DFT results

## second transition state in the aqueous cleavage of the Si-O bond of Si(OH)-O at a bridgehead of the cage Si(OSiH2O)3SiH (a cluster model of SiO2) by HF, 3 further explicit waters, etchant at 1 mol/L, associative path; at this point: Si-O breaks and H transfer
B3LYP-D4/C-PCM results
Si-O distance (bond to the leaving group): 1.894 Å
magnitude of the imaginary frequency: 554 cm-1

## second intermediate in the aqueous cleavage of the Si-O bond of Si(NH2)3-OSiH3 (a cluster model of silicon oxynitride) by acid hydrolysis with H3O⁺, 3 further explicit waters, etchant at 1 mol/L, associative path; at this point: adduct
B3LYP-D4/C-PCM results
Si-O distance (bond to the leaving group): 1.654 Å

## fourth transition state in the aqueous cleavage of the Si-O bond of Si(OH)F2-OSiH3 (a cluster model of SiO2) by NH2OH (by its O), 3 further explicit waters, etchant at 1 mol/L, associative path; at this point: Si-O breaks
B3LYP-D4/C-PCM results
Si-O distance (bond to the leaving group): 2.312 Å
magnitude of the imaginary frequency: 88 cm-1

## transition state in the aqueous cleavage of the Si-O bond of Si(CH3)3-OSi(OH)3 (a cluster model of a silylated oxide or low-k film) by water, 3 further explicit waters, in pure water, direct path with no adduct; at this point: Si-O forms, Si-O breaks and 3 H transfers
B3LYP-D4/C-PCM results
Si-O distance (bond to the leaving group): 1.892 Å
magnitude of the imaginary frequency: 76 cm-1
Si-O distance (forming bond): 2.450 Å
angle between the forming bond and the bond to the leaving group: 176 degrees

## Si(OH)3-OSiF3 cluster model of SiO2 at the second transition state of Si–O cleavage by HF(aq) with H3O⁺(aq), 3 further explicit waters, etchant at 1 mol/L, its parts already together, associative path; at this point: Si-O breaks and H transfer
B3LYP-D4/C-PCM results
Si-O distance (bond to the leaving group): 2.128 Å
magnitude of the imaginary frequency: 78 cm-1

## product complex of the gas-phase reaction Si(OCH3)3(CH2CH2CH3) + Si(OH)2(OSiH3)2 → Si(OCH3)2(CH2CH2CH3)(OSi(OH)(OSiH3)2) + CH3OH, singlet; second reactant: a molecular model of a geminal silanol; surface modeled: silica
ωB97X-D3(BJ) results
Si-O distance (bond that the reaction breaks): 3.51 Å
Si-O Mayer bond order (bond that the reaction breaks): 0.00
H-O distance (bond that the reaction breaks): 3.29 Å
H-O Mayer bond order (bond that the reaction breaks): 0.00
Si-O distance (bond that the reaction forms): 1.63 Å
Si-O Mayer bond order (bond that the reaction forms): 1.13

## first intermediate in the aqueous cleavage of the Si-O bond of Si(OSiH3)2(OH)-OSiH3 (a cluster model of SiO2) by water (helped by NH4⁺), 3 further explicit waters, etchant at 1 mol/L, associative path; at this point: adduct
B3LYP-D4/C-PCM results
Si-O distance (bond to the leaving group): 1.819 Å

## third transition state in the aqueous cleavage of the Si-O bond of SiF2-O in the ring SiF2O(SiH2O) (a cluster model of strained SiO2) by HF, 3 further explicit waters, etchant at 1 mol/L, associative path; at this point: Si-O breaks
B3LYP-D4/C-PCM results
Si-O distance (bond to the leaving group): 2.198 Å
magnitude of the imaginary frequency: 123 cm-1

## first intermediate on the reaction profile for Si-O bond breaking in water with HF as the etchant (SiO2 represented by the Si(OH)2F-OSiH3 cluster), 3 further explicit waters, etchant at 1 mol/L, associative path; at this point: adduct
B3LYP-D4/C-PCM results
Si-O distance (bond to the leaving group): 1.659 Å

## first intermediate in the aqueous cleavage of the Si-O bond of SiF3-OSO2OH (a cluster model of SiO2 in sulfuric acid) by water (helped by H3PO4), 3 further explicit waters, etchant at 1 mol/L, associative path; at this point: adduct
B3LYP-D4/C-PCM results
Si-O distance (bond to the leaving group): 1.669 Å

## the third transition state in the aqueous cleavage of the Si-O bond of Si(OH)F2-OSiH3 (a cluster model of SiO2) by HF with H3PO4, 3 further explicit waters, etchant at 1 mol/L, its parts already together, associative path; at this point: Si-O breaks
B3LYP-D4/C-PCM results
Si-O distance (bond to the leaving group): 2.247 Å
magnitude of the imaginary frequency: 97 cm-1

## second transition state in the aqueous cleavage of the Si-O bond of Si(CH3)3-OSiH3 (a cluster model of a low-k organosilicate) by OH⁻ with N(CH3)4⁺, 3 further explicit waters, etchant at 1 mol/L, its parts already together, associative path; at this point: Si-O breaks
B3LYP-D4/C-PCM results
Si-O distance (bond to the leaving group): 2.412 Å
magnitude of the imaginary frequency: 108 cm-1

## transition state in the aqueous cleavage of the Si-O bond of Si(OSiH3)2(CH3)-OSiH3 (a cluster model of a low-k organosilicate) by H3PO4 with H3O⁺, 3 further explicit waters, etchant at 1 mol/L, its parts already together, direct path with no adduct; at this point: Si-O forms, Si-O breaks and 2 H transfers
B3LYP-D4/C-PCM results
Si-O distance (bond to the leaving group): 1.814 Å
magnitude of the imaginary frequency: 365 cm-1
Si-O distance (forming bond): 2.027 Å
angle between the forming bond and the bond to the leaving group: 175 degrees

## gaseous SiOI⁺, singlet, cation of: iodooxosilicon
ωB97X-D3(BJ) results
Si-O distance: 1.488 Å
Si-I distance: 2.272 Å
I-Si-O angle: 180 degrees

## transition state in the aqueous cleavage of the Si-O bond of Si(SiH3)3-OH (a cluster model of silicon) by H3PO4, 3 further explicit waters, etchant at 1 mol/L, direct path with no adduct; at this point: Si-O forms, Si-O breaks and H transfer
B3LYP-D4/C-PCM results
Si-O distance (bond to the leaving group): 1.827 Å
magnitude of the imaginary frequency: 477 cm-1
Si-O distance (forming bond): 2.261 Å
angle between the forming bond and the bond to the leaving group: 174 degrees

## transition state (TS) of Si(OCH3)3(CH2CH2CH3)(g) + cyclo[OSiH2OSiH2OSiH2](g) → Si(OCH3)2(CH2CH2CH3)(OSiH2OSiH2OSiH2OCH3)(g), singlet path, step 1 of 2; second reactant: a molecular model of a siloxane ring of three Si; surface modeled: silica
ωB97X-D3(BJ) results
Si-O distance (longer bond that the reaction forms): 1.98 Å
Si-O Mayer bond order (longer bond that the reaction forms): 0.45

## first intermediate in the aqueous cleavage of the Si-O bond of Si(OH)2-O in the ring Si(OH)2O(SiH2O) (a cluster model of strained SiO2) by acid hydrolysis with H3O⁺, 3 further explicit waters, etchant at 1 mol/L, associative path; at this point: adduct
B3LYP-D4/C-PCM results
Si-O distance (bond to the leaving group): 1.737 Å

## second intermediate in the aqueous cleavage of the Si-O bond of SiF3-OSi(OSiH3)3 (a cluster model of SiO2) by acid hydrolysis with H3O⁺, 3 further explicit waters, etchant at 1 mol/L, associative path; at this point: adduct
B3LYP-D4/C-PCM results
Si-O distance (bond to the leaving group): 1.650 Å

## third transition state in the aqueous cleavage of the Si-O bond of SiF3-OSO2OH (a cluster model of SiO2 in sulfuric acid) by OH⁻, 3 further explicit waters, etchant at 1 mol/L, associative path; at this point: Si-O breaks
B3LYP-D4/C-PCM results
Si-O distance (bond to the leaving group): 2.285 Å
magnitude of the imaginary frequency: 52 cm-1

## first transition state of Si-O bond breaking in the wet etching of SiO2 by aqueous HF2⁻ (cluster model SiF3-OSiH3), 3 further explicit waters, etchant at 1 mol/L, associative path; at this point: Si-F forms and H transfer
B3LYP-D4/C-PCM results
Si-O distance (bond to the leaving group): 1.595 Å
magnitude of the imaginary frequency: 122 cm-1
Si-F distance (forming bond): 2.346 Å
angle between the forming bond and the bond to the leaving group: 81 degrees

## the intermediate in the aqueous cleavage of the Si-O bond of Si(OH)3-OSi(OH)3 (a cluster model of SiO2) by acid hydrolysis with H3O⁺, 1 further explicit water, etchant at 1 mol/L, associative path; at this point: adduct
B3LYP-D4/C-PCM results
Si-O distance (bond to the leaving group): 1.819 Å

## third transition state in the aqueous cleavage of the Si-O bond of Si(OH)3-OZr(OH)3 (a cluster model of a silicate of Zr) by OH⁻, 3 further explicit waters, etchant at 1 mol/L, associative path; at this point: Si-O breaks
B3LYP-D4/C-PCM results
Si-O distance (bond to the leaving group): 2.285 Å
magnitude of the imaginary frequency: 181 cm-1

## first intermediate in the aqueous cleavage of the Si-O bond of C6H18O3Si3 (SMILES C[Si]1(C)O[Si](C)(C)[O:2][Si:1](C)(C)O1, between its mapped atoms) by acid hydrolysis with H3O⁺, 3 further explicit waters, etchant at 1 mol/L, associative path; at this point: adduct
B3LYP-D4/C-PCM results
Si-O distance (bond to the leaving group): 1.661 Å

## second transition state in the aqueous cleavage of the Si-O bond of Si(OH)2(O⁻)-OSiH3 (a cluster model of SiO2 in an alkali) by HF2⁻, 3 further explicit waters, etchant at 1 mol/L, associative path; at this point: Si-O breaks
B3LYP-D4/C-PCM results
remark: continuum solvation is poor at so high a charge
Si-O distance (bond to the leaving group): 2.354 Å
magnitude of the imaginary frequency: 150 cm-1

## the fourth transition state in the aqueous cleavage of the Si-O bond of Si(OSiH3)2F-OSiH3 (a cluster model of SiO2) by F⁻, 3 further explicit waters, etchant at 1 mol/L, associative path; at this point: Si-O breaks
B3LYP-D4/C-PCM results
Si-O distance (bond to the leaving group): 2.284 Å
magnitude of the imaginary frequency: 59 cm-1

## reactant complex of the gas-phase ligand exchange Cu(dmap)2 + SiH2Cl2 → Cu(dmap)Cl + SiH2ClOCH(CH2N(CH3)2)(CH3), doublet; dmap: 1-dimethylamino-2-propoxide
ωB97X-D3(BJ) results
Si-O distance (bond that the reaction forms): 1.88 Å
Si-O Mayer bond order (bond that the reaction forms): 0.59

## intermediate of the gas-phase ligand exchange Ir(acac)(CO)2 + SiH2Cl2 → IrCl(CO)2 + SiH2ClOC(CH3)(CHC(CH3)(O)), singlet, with both the old and the new bonds; acac: acetylacetonate
ωB97X-D3(BJ) results
Si-O distance (bond that the reaction forms): 1.89 Å
Si-O Mayer bond order (bond that the reaction forms): 0.55

## second transition state in the aqueous cleavage of the Si-O bond of Si(OH)2F-OSiH3 (a cluster model of SiO2) by F⁻ with NH4⁺, 3 further explicit waters, etchant at 1 mol/L, its parts already together, associative path; at this point: Si-O breaks
B3LYP-D4/C-PCM results
Si-O distance (bond to the leaving group): 2.581 Å
magnitude of the imaginary frequency: 113 cm-1

## first transition state in the aqueous cleavage of the Si-O bond of Si(OH)F2-OH by F⁻, 3 further explicit waters, etchant at 1 mol/L, associative path; at this point: Si-F forms
B3LYP-D4/C-PCM results
Si-O distance (bond to the leaving group): 1.621 Å
magnitude of the imaginary frequency: 110 cm-1
Si-F distance (forming bond): 2.325 Å
angle between the forming bond and the bond to the leaving group: 84 degrees

## third intermediate in the aqueous cleavage of the Si-O bond of Si(OH)2F-OSiH3 (a cluster model of SiO2) by acid hydrolysis with H3O⁺, 4 further explicit waters, etchant at 1 mol/L, associative path; at this point: adduct
B3LYP-D4/C-PCM results
Si-O distance (bond to the leaving group): 1.905 Å

## the second transition state in the aqueous cleavage of the Si-O bond of Si(OCH2CH3)3-OCH2CH3 by water, 3 further explicit waters, in pure water, associative path; at this point: 2 H transfers
B3LYP-D4/C-PCM results
Si-O distance (bond to the leaving group): 1.800 Å
magnitude of the imaginary frequency: 708 cm-1

## second transition state in the aqueous cleavage of the Si-O bond of Si(CH=CH2)(OH)2-OSiH3 (a cluster model of a low-k film or a silane's monolayer) by HF with H3O⁺, 3 further explicit waters, etchant at 1 mol/L, its parts already together, associative path; at this point: H transfer
B3LYP-D4/C-PCM results
Si-O distance (bond to the leaving group): 1.856 Å
magnitude of the imaginary frequency: 425 cm-1